First-principles data

With MACE-MPA-0 (machine-learned potential), we obtain for the (100) surface of Ti3CN2 in P21/m (5.2 Å film) a surface energy of 3.0 J/m2.
With LDA, we obtain for neutral vanadium on the Al site in AlVSe4 in I-4 (30-atom supercell at +1.2% (001) epitaxial strain) a net spin moment of the cell of 2 μB and a largest spin moment on one atom of 0.824 μB.
With r2SCAN, we obtain for Cs3Rb2Ca2As3 in Imm2 an energy of formation of -0.7 eV/atom.
With PBE, we obtain for the (11-20) surface of Sn2SeTe in R-3m (10.8 Å film) (remark: doubtful) a work function of 4.3 eV.